Calculated properties

We ran r²SCAN on the RhZr/amorphous Al$_2$O$_3$ interface (remark: a learned potential made the glass; this method failed a lab check: effective work function on HfO₂) and found that its effective work function is 3.81 eV.
We ran r²SCAN on the Pt$_3$Ta/amorphous HfO$_2$ interface (remark: a learned potential made the glass; this method failed a lab check: effective work function on HfO₂) and found that its effective work function is 4.53 eV.
When LaTi on amorphous HfO2 is calculated with r²SCAN (remark: a learned potential made the glass; this method failed a lab check: effective work function on HfO₂), the effective work function is 3.26 eV.
When the Ni$_3$Ir/amorphous HfO$_2$ interface is calculated with r²SCAN (remark: a learned potential made the glass; this method failed a lab check: effective work function on HfO₂), the effective work function is 4.41 eV.